Computed values

We ran DFT-LDA on Pb substituting for Pt in L12 TiPt<sub>3</sub> [Pm-3m, No. 221] (on 1 of 24 sublattice sites) and found that its density of states within about 0.4 eV of the Fermi level is 0.963 states/eV per atom.
When Al substituting for N (site 1 of 2) in IrN<sub>2</sub> [P2<sub>1</sub>/c, No. 14] (on 1 of 24 sublattice sites) is calculated with r2SCAN meta-GGA, the lattice constant a is 4.883 Å, the lattice constant b is 4.943 Å, the lattice constant c is 4.948 Å, the mean distance from the doped site to its nearest neighbour is 1.708 Å and the change in volume per atom is 3.263 %.
We ran HSE06 hybrid DFT on a (110) film of GdPdBi (about 12 Å thick, with La for the outermost Gd) and found that its work function is 3.1 eV.
We ran PET-OMAD-S (machine-learned potential) on Co<sub>7</sub>Al<sub>11</sub>Ge [P1, No. 1] (near configuration) and found that its interaction energy of the pair (negative for attraction) is 0.339 eV.
When BaSrGeAs<sub>2</sub> [P2<sub>1</sub>, No. 4] is calculated with PET-OMAD-S (machine-learned potential), the volume is 29 Å³ per atom.
When the (11-20) face of BaLaAu<sub>2</sub>Sn<sub>2</sub> [P-3m1, No. 164] (7.2 Å thin film) is calculated with HSE06 hybrid DFT, the work function is 3.7 eV.
We ran DFT (PBEsol) on Pd substituting for Ir (site 3 of 4) in V<sub>2</sub>IrCoGe<sub>2</sub> [Pm, No. 6] (on 1 of 8 sublattice sites) and found that its substitution energy is 0.8 eV.
When KTl<sub>2</sub>AgH<sub>4</sub> [Imm2, No. 44] is calculated with HSE06 hybrid DFT, the energy of formation is 0.2 eV per atom.
When a neutral Sb monovacancy (site 3 of 4) in La<sub>4</sub>Ni<sub>3</sub>Sb<sub>8</sub> [P-4m2, No. 115] (30 atoms/cell) is calculated with r2SCAN meta-GGA, the mean outward shift of the defect site's first shell of neighbours is 0.189 Å and the largest shift of a host atom is 0.269 Å.
When Nb<sub>4</sub>Mo [I4/m, No. 87] is calculated with HISS, the calculated band gap is 0.0 eV.
We ran DFT (PBEsol) on the (010) face of In<sub>4</sub>Bi [C2/m, No. 12] (4.7 Å thin film) (remark: doubtful) and found that its work function is 4.3 eV.
When In substituting for Si (site 3 of 3) in NbSi<sub>7</sub>C<sub>8</sub> [P-4m2, No. 115] (on 1 of 14 sublattice sites) is calculated with r2SCAN meta-GGA, the density of states within about 0.4 eV of the Fermi level is 0.197 states/eV per atom.
When the (010) face of Zr<sub>3</sub>TiVN<sub>5</sub> [Imm2, No. 44] (8.9 Å thin film) is calculated with DFT-LDA (remark: not the ground state), the net moment is 0.2 μB per atom.
We ran rVV10 on a 2D sheet of ZrS<sub>2</sub>I<sub>2</sub> [C2/m, No. 12] (1 layer thick) and found that its electron affinity is 4.7 eV.
We ran r2SCAN+D3(BJ) on V_Sn× in Hf1 Sn1 Te4 [Cmc21, No. 36] (36-atom cell, chemical potentials of the pure elements) (remark: doubtful) and found that its defect formation energy is 1.7 eV.
We ran DFT (PBEsol) on the (001) face of La<sub>2</sub>Sb [Pnma, No. 62] (10.5 Å thin film) and found that its calculated band gap is 0.0 eV. In experiments on bulk La2Sb (I4/mmm), the band gap is 0 eV (a metal, no gap).
When the neutral O interstitial in Pt<sub>3</sub>Ni<sub>5</sub> [Cmmm, No. 65] (32 atoms/cell) is calculated with r2SCAN meta-GGA, the density of states within about 0.4 eV of the Fermi level is 0.986 states/eV per atom, the spin polarisation near the Fermi level is -61.63 % and the largest spin moment on one atom is 1.052 μB.
We ran PBEsol+DMFT on Sn substituting for Pt in L12 CrPt3 [Pm-3m] (1 in 24) and found that its largest lasting moment of a d shell in the paramagnet is 3.463 μB and its largest instantaneous moment of a d shell is 3.717 μB.
We ran rVV10 on Fe substituting for Se (site 1 of 2) in epsilon-InSe (25% Fe substitution) (remark: doubtful: the moment doesn't fit the electron count, so bands are partly filled on this k-mesh) and found that its net spin moment of the cell is 1.044 μB and its largest spin moment on one atom is 1.410 μB.
We ran HSE06 hybrid DFT on MgAgGaSe<sub>3</sub> [Cm, No. 8] and found that its energy of formation is -0.8 eV per atom.
When the (010) surface of Cu2HgGeSSe3 [Cm] (8.0 Å film) is calculated with HSE06 hybrid DFT, the electron affinity is 4.3 eV.
We ran MS1 on Sb substituting for S in Mg4STe3 [Pmn21] (1 in 4) and found that its net spin moment of the cell is 0.998 μB and its largest spin moment on one atom is 0.256 μB.
We ran r2SCAN meta-GGA on Sr<sub>2</sub>CaNi<sub>9</sub> [R3m, No. 160] and found that its calculated band gap is 0.0 eV.
When the (010) face of Ba<sub>2</sub>SrAg [Pnma, No. 62] (16.6 Å thin film) is calculated with r2SCAN meta-GGA, the mean distance to the nearest neighbour is 3.354 Å, the distance between the film's outermost nuclei is 15.28 Å and the shortest distance between two atoms is 3.284 Å.